DFT-PBE predicts that Ba2BiScO6 (space group R-3) (no spin) has a cell volume per atom of 15.1 Å³/atom.
DFT-r2SCAN gives Ce4Ni15Al5 (space group Cmmm) a calculated band gap E<sub>g</sub> of 0.00 eV.
DFT-HSE06 predicts that ordered SrHf<sub>0.5</sub>Zr<sub>0.5</sub>O<sub>3</sub> (space group Fm-3m, #225) has a calculated E<sub>g</sub>^dir of 5.10 eV and a mass density of 6.38 g/cm³.
a learned potential, on a structure that the potential relaxed and DFT didn't predicts that Ca<sub>3</sub>Sm<sub>2</sub>Tc<sub>3</sub>O<sub>12</sub> (space group P-1, #2) has a V<sub>MLIP</sub> (MLIP-relaxed geometry, not DFT-relaxed) of 12.30 Å³/atom, a MLIP formation energy (MLIP-relaxed structure, no DFT relaxation) of -2.653 eV per atom and a MLIP energy above competing phases (MLIP-relaxed structure, no DFT relaxation) of 36 meV atom⁻¹.
PBEsol+DMFT at 600 K with a fixed double counting, paramagnetic gives Heusler Co<sub>2</sub>NbSn (double counting: fixed, kelvin: 600) a calculated paramagnetic-phase band gap from dynamical mean-field theory of 0.0 eV, an effective mass enhancement from dynamical mean-field theory of 1.9, a DMFT Sommerfeld coefficient C<sub>el</sub>/T per formula unit of 30.7 mJ/(mol K²), a largest screened local moment along one axis from paramagnetic DMFT of 0.6 μB and a largest instantaneous local magnetic moment along one axis from DMFT of 1.70 μB.
DFT-PBE gives TmScS<sub>2</sub> (space group P-3m1, #164) a rigidity modulus of 57 GPa and a Young's modulus of 144 GPa.
DFT-r2SCAN gives NaAsTe<sub>2</sub> (space group C2/c, #15) a cell volume per atom of 31.6 Å³/atom.
r²SCAN+U gives Cs<sub>3</sub>Co<sub>2</sub>O<sub>5</sub> (space group Pm, #6) (remark: the magnetic order is undecided) a largest atom-resolved magnetic moment of 2.89 μB, a spontaneous magnetization of 0.06 T and a magnetic energy difference ΔE = E<sub>other</sub> − E<sub>FM</sub> (lowest-energy other order) of -260.7 meV per magnetic atom.
DFT-PBE gives CaNd<sub>2</sub>Te<sub>4</sub> (space group R-3m, #166) (remark: 4f moments left out) a net magnetic moment μ of 0.00 Bohr magnetons per atom.
r²SCAN+rVV10 predicts that vacancy-ordered double perovskite Rb2TeBr6 (space group Fm-3m) has a mass density of 4.22 g/cm³, an energy relative to competing phases of -82 meV atom⁻¹ and an E<sub>coh</sub> of 2.64 eV per atom.
HSEsol predicts that CuCdBS<sub>3</sub> (space group C2, #5) has a calculated E<sub>g</sub>^dir of 2.53 eV and a mass density of 4.59 g/cm³.
r²SCAN+rVV10 predicts that Cs<sub>4</sub>Fe<sub>2</sub>S<sub>5</sub> (space group P-1, #2) has a net magnetic moment μ of 0.00 Bohr magnetons per atom.